Simulation summary

Calculations on chalcopyrite-type zinc silicon phosphide with DFT (r2SCAN) yield an energy given off on taking up O2 of 8.44 eV per molecule and a mass that the first step takes up as O2 of 20.6 %.
Calculations on Tl2SnS3 [Cmcm] (species: O2, start: crystal) with DFT-PBE yield an energy given off on taking up O2 of 3.78 eV per molecule and a mass that the first step takes up as O2 of 10.3 %.
Calculations on PPtS [C2/c] with r²SCAN+rVV10 yield an energy given off on taking up O2 of 5.41 eV per molecule and a mass that the first step takes up as O2 of 15.5 %.
Calculations on K2S5Sn2 [C2/c] with DFT (r2SCAN) yield an energy given off on taking up O2 of 4.52 eV per molecule and a mass that the first step takes up as O2 of 13.4 %.
With r²SCAN+rVV10, we obtain for cadmium indium sulfide [I-4] (remark: the crystal is unstable) an energy given off on taking up O2 of 4.02 eV per molecule.
With r²SCAN+rVV10, we obtain for AuPtSe3 [P2/m] (remark: the crystal is unstable) an energy given off on taking up O2 of 2.25 eV per molecule.
With r²SCAN+rVV10, we obtain for sulvanite Cu3NbSe4 [P-43m] an energy given off on taking up O2 of 5.41 eV per molecule and a mass that the first step takes up as O2 of 6.7 %.
Calculations on K4Ra2SnAs4 [P63cm] with r²SCAN+rVV10 yield an energy given off on taking up O2 of 6.93 eV per molecule and a mass that the first step takes up as O2 of 6.2 %.
With r²SCAN+rVV10, we obtain for BiCsSe2 [R-3m] an energy given off on taking up O2 of 3.30 eV per molecule and a mass that the first step takes up as O2 of 2.4 %.
Calculations on Bi2S11 [Pmn21] with DFT (r2SCAN) (remark: the crystal is unstable) yield an energy given off on taking up O2 of 3.92 eV per molecule.
With r²SCAN+rVV10, we obtain for Bi3HO4S [Cmc21] (species: O2) an energy given off on taking up O2 of 4.22 eV per molecule and a mass that the first step takes up as O2 of 1.0 %.
Calculations on GdPtSb [P63mc] with DFT (r2SCAN) yield an energy given off on taking up O2 of 8.50 eV per molecule and a mass that the first step takes up as O2 of 4.2 %.
With DFT (r2SCAN), we obtain for Al3Dy2Si2 [C2/m] an energy given off on taking up O2 of 11.03 eV per molecule and a mass that the first step takes up as O2 of 5.2 %.
Calculations on BiCuSe2 [Pnma] with r²SCAN+rVV10 (remark: the crystal is unstable) yield an energy given off on taking up O2 of 5.20 eV per molecule.
Calculations on CsCuTe4 [Pnnm] with r²SCAN+rVV10 (remark: the crystal is unstable) yield an energy given off on taking up O2 of 3.65 eV per molecule.
Calculations on KInSn2S6 [C2/m] with r²SCAN+rVV10 yield an energy given off on taking up O2 of 4.42 eV per molecule and a mass that the first step takes up as O2 of 5.5 %.